First-principles data

amorphous InGaZnO_x (In/Ga/Zn molar ratio 1/4/1), Ga atom (bonded to 4 O; 3.71 Å from the defect) at an O vacancy holding two H (charge +2; as one H on metal and a hydroxyl; the missing O was bonded to 2 Ga and 1 Zn; nearest metals Ga at 1.9 Å, Ga at 2.2 Å, Zn at 2.6 Å, Ga at 3.0 Å and Ga at 3.6 Å) by DFT-r2SCAN (remark: not checked against measurements; a learned potential made the glass; without the cell's charged background, about 0.2 eV higher per unit of positive charge; with the core hole its sign may differ) => initial-state ΔBE(Ga 1s) vs. the Ga mean in the defect-free film 0.33 eV, initial-state gallium 1s core-electron binding energy minus that of the same atom without the defect 0.07 eV
hydroxylated α-Al2O3(1-102), with 4.1 terminal OH and 4.1 bridging OH per nm², C atom (in C5H7O2; bonded to O and 2 C; one of 2 alike) of reacted acetylacetone (enol) (split into C5H7O2 (on Al) and H (on O)), coverage 0.82 per nm² by HSE06 ΔSCF on r2SCAN+rVV10 geometries (remark: not checked against measurements; other products may be lower) => ΔEB(C 1s) relative to C bonded to O and 2 C in the free Hacac molecule, C–O 1.25 Å, C–C 1.43–1.50 Å -0.47 eV
β-Ga2O3 [C2/m, No. 12], Si-for-Ga substitution complexed with a Zn-for-Ga substitution, in its lowest form at each charge by DFT-HSE06 (remark: not checked against measurements) => P_min (q = 0), lowest principal value of the elastic dipole tensor Pij (P > 0 for expansion) -3.5 eV, intermediate principal elastic dipole component, charge 0 (sign convention: positive = expansive) -2.4 eV, largest principal value of the elastic dipole tensor in charge state 0 (positive for lattice expansion) -1.8 eV
3C-SiC [F-43m, No. 216], Mn-for-Si substitution, 3C polytype, charge 0, spin 3/2, about Cs symmetry, nucleus: Si with 4 C at 1.88 to 1.89 Å, 3.08 Å from the atom with the most spin, mean of 2 alike by r2SCAN on HSE06 geometries => Voronoi atomic spin population ρ 0.010 electrons
In-Ga-O in the amorphous phase (In:Ga at. ratio 3:1), O atom (bonded to 4 In; 2.39 Å from the defect) at interstitial H (charge -1; as H on metal; nearest metals In at 2.0 Å, In at 2.1 Å, In at 2.1 Å, In at 2.4 Å and In at 4.0 Å) by DFT-r2SCAN (remark: such values missed their lab check; a learned potential made the glass; usually not the lowest form at this charge) => ¹⁷O QCC (C_Q) -1.77 MHz, asymmetry parameter η of the electric field gradient tensor 0.43
regular N atom (as a self-trapping site) near the interface of SiO2 on Si3N4, 3.1 Å into the amorphous Si3N4 from interface 1, at a site bonded to 3 Si by DFT-HSE06 (remark: one site in one model; this method missed its lab check) => isotropic Si-29 hyperfine coupling constant of the atom with the largest spin density, charge state -1 -1051.3 MHz
amorphous InGaZnO_x (In/Ga/Zn molar ratio 2/1/2), O atom (neighbours Zn at 1.90 Å (which has 4 O), In at 2.04 Å (6 O), In at 2.08 Å (5 O)), defect-free, quenched sample 5, 1 eV broadening, energy scale calibrated to ZnO's measured peak by r2SCAN with a full core hole (remark: not checked against measurements; a learned potential made the glass) => O K-edge XAS peak cross-section (1st of 3 peaks) 0.95 Mb, cross section at the 2nd of 3 maxima in the O K-edge NEXAFS 0.84 Mb, peak absorption cross section σ_peak at the oxygen K edge (3rd peak out of 3) 0.63 Mb
surface reaction CH2C_ads → CH2_ads + C_ads over Rh(100) by RPBE//rev-vdW-DF2 (remark: further bonds break past the saddle) => ETS − EIS, with the adsorbed reactant as initial state 1.21 eV
orthorhombic (Pca2_1) Hf0.5Zr0.5O2(001) ferroelectric capacitor with Ti-terminated TiN(111) electrodes at zero bias, 8 cation planes thick, ordered alloy, rock-salt TiN strained to fit the film, single domain, polarization counted from cubic fluorite, with Ge in place of all the outermost cations at its top interface, polarized toward the top interface by r2SCAN+rVV10 (remark: not checked against measurements; an interface reacted; the reference film became distorted at an interface) => ΔΦBn (top interface, vs. stoichiometric interface) 1.34 eV
single H trapped at an O vacancy in amorphous In–Nb–O with an In:Nb cation ratio of 5:1, mean over sites by HSE06 (relaxed in HSE06) (remark: a learned potential made the glass; not checked against measurements) => ΔE‡ of the lowest-barrier hop from H on metal to hydroxyl, defect charge +1 1.31 eV, minimum one-step diffusion barrier for H hopping between metal neighbors in the +1 charge state 1.49 eV
second transition state in the aqueous cleavage of the Si-H bond of SiH2(NH2)-H (a cluster model of hydrogen-rich nitride or polysilazane) by HF2⁻, 3 further explicit waters, etchant at 1 mol/L, associative path; at this point: Si-F forms by B3LYP-D4/C-PCM => Si–H(leaving group) distance 1.488 Å, unsigned wavenumber of the imaginary mode 134 cm-1, interatomic distance r(Si-F) for the developing bond 2.284 Å, angle between the forming bond and the leaving-group bond 77 degrees
VSi2 [P6222, No. 180], isolated [0001] wire in vacuum, 0.95 nm in diameter,, 36 atoms per repeat, as V12Si24 by RPBE on rescaled r2SCAN geometries (remark: not checked against measurements) => excess energy with respect to bulk at 0 K 0.643 eV/atom, (E − E_bulk)/A at 0 K (A the nominal surface area) 1.92 J/m^2
ferroelectric orthorhombic HfO2, Si-for-Hf substitution complexed with a vacant O site, charge -3, spin 1/2, on the O site with 3 Hf at a mean 2.10 Å, about C1 symmetry, nucleus: O with 3 Hf at 2.06 to 2.11 Å, 2.93 Å from the atom with the most spin by DD-PBE0 on HSE06 geometries (remark: the electron may be partly the host's own; the sign means little, as η is near 1) => ¹⁷O CQ 1.76 MHz
Ga-As bond breaking by HF(aq) in GaAs modeled as a Ga(OH)2(H2O)-AsH2 cluster, 3 further explicit waters, etchant at 1 mol/L, a path on which the metal first binds the new group by ωB97M-V/C-PCM//B3LYP-D4 (remark: this method missed its lab check; includes the metal's uptake of water; the metal may hold too few waters) => ΔG of the second intermediate vs. separated reactants (bond intact, new ligand other than H2O on the metal, 25 °C) -2.8 kJ/mol
(101)-oriented α-cristobalite SiO2 with a single-silanol surface concentration of 4.9 × 10¹⁴ cm⁻², Cl atom (in Cl3HOV; bonded to V; accepting 2 H bonds from O) of the adsorbed product of the step O-H* + VOCl3 → O-VCl3(OH)*, coverage 0.61 per nm² by r2SCAN on r2SCAN+rVV10 geometries (remark: the product may have lower forms) => ground-state partial charge on Cl from Bader analysis -0.63 e, final-state partial charge on Cl from Bader analysis, including the charge of the core hole 0.04 e, adsorbate Bader electron gain in the core-hole state (overstates charge transfer) 0.17
gaseous SiEt3, name: triethylsilicon by binary-encounter-Bethe (BEB) theory on G0W0 levels//ωB97X-D3(BJ) (remark: not checked against measurements) => Maxwellian EII rate coefficient at kT_e = 2 eV 8.3e-16 m³/s, Maxwellian EII rate coefficient at kT_e = 3 eV 5.6e-15 m³/s, Maxwellian EII rate coefficient at kT_e = 5 eV 3.3e-14 m³/s, Maxwellian EII rate coefficient at kT_e = 10 eV 1.6e-13 m³/s